The (11-20) surface of rhombohedral sodium cadmium arsenide (Na4CdAs2) [R-3m] (t_film = 12.8 Å) was studied in HSE06, where its mean distance to the closest neighbouring atom equals 2.735 angstrom, its separation of the film's two opposite outermost atomic planes equals 10.43 angstrom and its shortest nearest-neighbor distance equals 2.487 angstrom.